Computed values

tetragonal intermetallic Pd2LiBi (space group P4/mmm) by GGA-PBEsol -> length of lattice vector a 3.405 angstrom, unit cell dimension c 5.896 angstrom, crystal density 10.42 g/cm3, average nearest-neighbor distance ⟨d_NN⟩ 2.781 angstrom, separation of the closest pair of atoms 2.737 angstrom